3C-silicon carbide in F-43m, No. 216, under uniaxial strain of +1.5% in the [111] direction by CHGNet 0.3.0 (machine-learned potential) -> energy difference ΔE with respect to the unstrained lattice 1.425 meV/atom, tension-positive uniaxial stress 2.892 GPa
Li2CaGeO4 in I-42m, +4.5% biaxial strain in the (001) plane by PBEsol+D3 -> energy difference ΔE with respect to the unstrained lattice 22.54 meV/atom, average in-plane normal stress (+ tensile, − compressive) 7.051 GPa
tetragonal zirconia, under uniaxial strain of +2% in the [110] direction by rigid-ion Morse (force field) (remark: doubtful) -> energy difference ΔE with respect to the unstrained lattice 8.511 meV/atom, tension-positive uniaxial stress 12.30 GPa
BaAlGeH in P3m1, No. 156, +2% biaxial strain parallel to (0001), zero out-of-plane strain by DFT-PBEsol -> energy difference ΔE with respect to the unstrained lattice 7.496 meV/atom, average in-plane normal stress (+ tensile, − compressive) 2.874 GPa
cubic gallium arsenide, +2.4% strain along [110], no Poisson relaxation by DFT-PBEsol -> energy difference ΔE with respect to the unstrained lattice 5.188 meV/atom, tension-positive uniaxial stress 2.987 GPa
cassiterite (tin dioxide), +2.25% biaxial strain parallel to (001), zero out-of-plane strain by rigid-ion Morse (force field) -> energy difference ΔE with respect to the unstrained lattice 17.38 meV/atom, average in-plane normal stress (+ tensile, − compressive) 9.725 GPa
delafossite CuAlO2 in R-3m, -0.5% biaxial strain in the (0001) plane by rigid-ion Morse (force field) -> energy difference ΔE with respect to the unstrained lattice 0.610 meV/atom, average in-plane normal stress (+ tensile, − compressive) -2.000 GPa
Ge<sub>5</sub>Si in P3m1, No. 156, under biaxial strain of +0.75% in the (11-20) plane by Tersoff (force field) -> energy difference ΔE with respect to the unstrained lattice 1.388 meV/atom, average in-plane normal stress (+ tensile, − compressive) 1.321 GPa
zinc-blende AlAs in F-43m, +0.8% biaxial strain in the (111) plane by GFN1-xTB (tight binding) -> energy difference ΔE with respect to the unstrained lattice 1.013 meV/atom, average in-plane normal stress (+ tensile, − compressive) 0.965 GPa
BaMg2Sb2 in P-3m1, +1.6% biaxial strain in the (0001) plane, other dimensions held by PET-OMAD-S+D3(BJ) (machine-learned potential) -> energy difference ΔE with respect to the unstrained lattice 4.693 meV/atom, average in-plane normal stress (+ tensile, − compressive) 1.499 GPa
B1 calcium oxide, under uniaxial strain of +1.6% in the [111] direction by PET-MAD-S 1.6+D3(BJ) (machine-learned potential) -> energy difference ΔE with respect to the unstrained lattice 1.934 meV/atom, tension-positive uniaxial stress 2.933 GPa
ordered Ga<sub>0.5</sub>Al<sub>0.5</sub>Sb in P-4m2, No. 115, +2.25% biaxial strain parallel to (001), zero out-of-plane strain by DFT (LDA) -> energy difference ΔE with respect to the unstrained lattice 10.82 meV/atom, average in-plane normal stress (+ tensile, − compressive) 2.606 GPa
ordered Si<sub>0.5</sub>Ge<sub>0.5</sub> in Pmma, No. 51, under biaxial strain of -1% in the (001) plane by Tersoff (force field) -> energy difference ΔE with respect to the unstrained lattice 2.033 meV/atom, average in-plane normal stress (+ tensile, − compressive) -1.544 GPa
CuAu-ordered GaP<sub>0.5</sub>As<sub>0.5</sub> in P-4m2, No. 115, -3% biaxial strain parallel to (001), zero out-of-plane strain by DFT-r2SCAN -> energy difference ΔE with respect to the unstrained lattice 24.75 meV/atom, average in-plane normal stress (+ tensile, − compressive) -6.509 GPa
2H graphite (carbon), +1.5% biaxial strain parallel to (0001), zero out-of-plane strain by rev-vdW-DF2 -> energy difference ΔE with respect to the unstrained lattice 14.25 meV/atom, average in-plane normal stress (+ tensile, − compressive) 17.41 GPa
beta-beryllium oxide, [100]–[001] shear strain: +1.5% by PBEsol+D3(BJ) -> energy difference ΔE with respect to the unstrained lattice 0.643 meV/atom, τ<sub>shear</sub> 1.966 GPa
lithium oxide in Fm-3m, No. 225, under biaxial strain of -1.2% in the (111) plane by rigid-ion Morse (force field) -> energy difference ΔE with respect to the unstrained lattice 1.805 meV/atom, average in-plane normal stress (+ tensile, − compressive) -2.979 GPa
gahnite (zinc aluminate), under uniaxial strain of +2.4% in the [001] direction by DFT (LDA) -> energy difference ΔE with respect to the unstrained lattice 3.170 meV/atom, tension-positive uniaxial stress 4.636 GPa
cadmium chloride in R-3m, No. 166, under uniaxial strain of +0.8% in the [11-20] direction by PBE+D4 -> energy difference ΔE with respect to the unstrained lattice 0.209 meV/atom, tension-positive uniaxial stress 0.328 GPa
NiSi<sub>3</sub>P<sub>4</sub> in I-42m, No. 121, under biaxial strain of -4.5% in the (001) plane by DFT-PBEsol -> energy difference ΔE with respect to the unstrained lattice 41.26 meV/atom, average in-plane normal stress (+ tensile, − compressive) -8.698 GPa
cooperite (platinum(II) sulfide), under biaxial strain of -4.5% in the (001) plane by DFT-r2SCAN -> energy difference ΔE with respect to the unstrained lattice 42.00 meV/atom, average in-plane normal stress (+ tensile, − compressive) -8.141 GPa
zinc-blende indium phosphide, under biaxial strain of +0.75% in the (111) plane by Vashishta (force field) -> energy difference ΔE with respect to the unstrained lattice 1.153 meV/atom, average in-plane normal stress (+ tensile, − compressive) 0.965 GPa
cubic zinc selenide, under biaxial strain of +1% in the (110) plane by Stillinger-Weber (force field) -> energy difference ΔE with respect to the unstrained lattice 1.502 meV/atom, average in-plane normal stress (+ tensile, − compressive) 1.058 GPa
In2AlN3 in P-3m1, +4.5% shear strain between [0001] and [11-20] by DFT-PBEsol -> energy difference ΔE with respect to the unstrained lattice 7.789 meV/atom, τ<sub>shear</sub> 4.992 GPa
cristobalite-type boron arsenate in I-4, No. 82, under biaxial strain of +1.5% in the (001) plane by MACE-MPA-0 (machine-learned potential) -> energy difference ΔE with respect to the unstrained lattice 1.055 meV/atom, average in-plane normal stress (+ tensile, − compressive) 0.906 GPa
MgGeN2 in R3m, +2.4% biaxial strain in the (0001) plane, other dimensions held by DFT-PBEsol -> energy difference ΔE with respect to the unstrained lattice 13.78 meV/atom, average in-plane normal stress (+ tensile, − compressive) 7.533 GPa
rock-salt barium telluride, under uniaxial strain of +0.75% in the [001] direction by DFT-PBEsol -> energy difference ΔE with respect to the unstrained lattice 0.506 meV/atom, tension-positive uniaxial stress 0.546 GPa
BeZnS<sub>2</sub> in P-4m2, No. 115, under uniaxial strain of -3.6% in the [100] direction by PET-OMAD-S (machine-learned potential) -> energy difference ΔE with respect to the unstrained lattice 8.511 meV/atom, tension-positive uniaxial stress -4.639 GPa
fcc silver, +1.5% biaxial strain parallel to (001), zero out-of-plane strain by CHGNet 0.3.0 (machine-learned potential) -> energy difference ΔE with respect to the unstrained lattice 4.044 meV/atom, average in-plane normal stress (+ tensile, − compressive) 2.392 GPa
ordered Mg<sub>0.5</sub>Cd<sub>0.5</sub>S in P3m1, No. 156, under uniaxial strain of -1.5% in the [0001] direction by RPBE -> energy difference ΔE with respect to the unstrained lattice 1.079 meV/atom, tension-positive uniaxial stress -0.878 GPa
hcp rhenium in P6<sub>3</sub>/mmc, No. 194, +3% biaxial strain parallel to (10-10), zero out-of-plane strain by EAM (force field) -> energy difference ΔE with respect to the unstrained lattice 68.83 meV/atom, average in-plane normal stress (+ tensile, − compressive) 23.58 GPa
ordered In<sub>0.5</sub>Ga<sub>0.5</sub>P in P3m1, No. 156, under uniaxial strain of +2.4% in the [0001] direction by LAK -> energy difference ΔE with respect to the unstrained lattice 5.195 meV/atom, tension-positive uniaxial stress 3.139 GPa